| crystal | space group | functional | conduction-band density-of-states effective mass [m_0] | effective density of states at the conduction band edge at 300 K [per cm³] | energy difference from the first conduction band to the next with the same spin [eV] | m_h* [m_0] | hole density-of-states effective mass [m_0] | valence-band effective DOS at 300 K [per cm³] |
|---|---|---|---|---|---|---|---|---|
| Mg3MnO4 | Pmmm | r2SCAN+U | 0.36 | 5.3e+18 | 1.36 | 2.4 | 6.6 | 4.3e+20 |